| Compound | Symmetry | System | Method | Remark | Result |
|---|---|---|---|---|---|
| Ni2Si | Pnma | Ca impurity, chemical-potential range limited by precipitation of the pure elements or by vacancies forming spontaneously, without other compounds as competing phases | optB86b-vdW on r²SCAN geometries | the same calculation in r2SCAN missed its lab check; this route is in doubt | equilibrium activation energy of diffusion by Ni vacancies, from its most stable site (Ni-rich) 3.90 eV; equilibrium activation energy of diffusion by Ni vacancies, from its most stable site (Si-rich) 1.54 eV |
| Al3Ni2 | P-3m1 | V impurity, chemical-potential range limited by precipitation of the pure elements or by vacancies forming spontaneously, without other compounds as competing phases | RPBE on r²SCAN geometries | the same calculation in r2SCAN missed its lab check; this route is in doubt | equilibrium activation energy of diffusion by Ni vacancies, from its most stable site (Ni-rich) 5.56 eV; equilibrium activation energy of diffusion by Al vacancies, from its most stable site (Ni-rich) 2.32 eV; equilibrium activation energy of diffusion by Ni vacancies, from its most stable site (Al-rich) 1.99 eV; equilibrium activation energy of diffusion by Al vacancies, from its most stable site (Al-rich) 3.72 eV |